compound	symmetry	system	functional	remark	theoretical energy band gap [eV]	measured
Hf2Sn3S2Se8	No. 156	(0001)-plane biaxial strain: +4.5%	HSE06+D3	-	1.33	-
VSnS3Se	No. 46	(001)-plane biaxial strain: +2%	HSE06	-	0.00	-
AlSH	No. 1	-	DD-PBE0	-	3.35	-
La2Cu2O5	No. 55	ε_biax = +2.4% in the (001) plane, all other strains zero	HSE12s+SOC	-	0.00	-
C7H8S	P21	+3.6% biaxial strain in the (010) plane, other dimensions held	HSE06+D3(BJ)	-	4.78	-
BaMoSe4	No. 88	-	GW (G0W0@HSE06)	-	1.87	-
ordered La2Si0.5Ge0.5Br2	No. 10	-	LDA	-	0.22	-
ZrCo2	No. 227	-	PBEsol+SOC	-	0.00	-
CTe2	No. 205	-	rev-vdW-DF2	doubtful: two programs disagree under rev-vdW-DF2	1.12	-
MgSnO2	No. 74	-	HISS	-	2.73	-
Mn4Co5	I4/mmm	+2.4% uniaxial strain along [100]	HSE06	-	0.00	-
CuAgAsO3	No. 7	-	HSE06	-	2.55	-
TaSn2SSe5	No. 156	(0001)-plane biaxial strain: -0.75%	HSE06+D3(BJ)	-	0.00	-
Zr4WC4	No. 87	-	PBEsol	-	0.00	-
ordered Mg0.25Hg0.75Se	No. 7	-	HSE06	-	0.62	-
TiNb4	No. 12	uniaxial strain ε = -0.8% along [100]	r2SCAN+rVV10	-	0.00	-
Ca2OPo	No. 129	-	HSE06	-	2.58	-
BeHg4S5	No. 160	-	HSE06	-	0.83	-
LaZnSi	No. 187	-	PBEsol	-	0.00	-
LiNbO3-type ZnTiO3	-	-	HSE06	-	4.53	ZnTiO3 (R-3): band gap = 3.1 eV
CsBiCl6	R-3m	-	PBEsol	-	0.42	-
HfCuGa	Pnma	on the lattice of HfCuSi	MS-B86bl	-	0.00	-
chalcopyrite CdSiAs2	-	-	rMS-RPBEl	-	0.86	band gap = 1.6 eV
Al2NbVO8	No. 51	-	r²SCAN	-	3.31	-
CoSi4O10	No. 130	-	vdW-DF2	-	0.65	-
BaPb2Te3	No. 164	ε_biax = +1% in the (0001) plane, all other strains zero	evGW0@PBEsol	-	1.75	-
Ti3Cu4	No. 139	-	r²SCAN	-	0.00	-
Ba2HfOS3	Immm	-1% biaxial strain in the (001) plane	HSE06	-	2.56	-
Mn2B3	No. 63	treated as non-magnetic	r²SCAN	-	0.00	-
SnPSe2	No. 11	-	HSE06	-	0.00	-
SrPbSn2O6	No. 121	-	LMBJ	-	2.95	-
Ca2CrP3	No. 2	-	HSE06	-	0.00	-